DFT results

compound; symmetry; case; method; remark; specific surface energy [J m-2]
Ba4Pt3Si20; Pm-3n; (221) surface; r2SCAN; -; 0.99
Ru3OsGeSi3(101) surface; P21; -; r2SCAN; may be polar; 2.18
RuN2; Pnnm; (101) surface; r2SCAN; -; 1.19
IrAsTe; P213; (110) surface; r²SCAN+rVV10; -; 1.75
BiAuTe; P213; (100) surface; r2SCAN; -; 0.28
NaLiNb2Te4(001) surface; C2/m; -; r²SCAN+rVV10; -; 0.51
Mg5Zn2O7(20-3) surface; C2/m; -; r2SCAN; -; 1.27
CsZr2N3(103) surface; I4/mmm; -; r2SCAN; may be polar; 1.81
CuAu-ordered Ga2SbAs; P-4m2; (100) surface; r²SCAN+rVV10; -; 0.72
SbAs3; Cm; (40-1) surface; r²SCAN+rVV10; may be polar; 0.53
Pt3Ge; I4/mcm; (301) surface; r2SCAN; -; 1.48
Li3Zn4NbS8(001) surface; P-4; -; r2SCAN; -; 0.49
WTeSe(11-20) surface; R3m; -; r²SCAN+rVV10; -; 1.18
Ti3SiN2(20-21) surface; P63/mmc; -; r2SCAN; -; 1.81
Ca2Ni3O8(310) surface; C2/m; without spin polarization; r²SCAN+U+rVV10; -; 1.63
Cs6Pb5InBr18(1-10) surface; P-1; -; r²SCAN+rVV10; perhaps lowered by a distortion; 0.29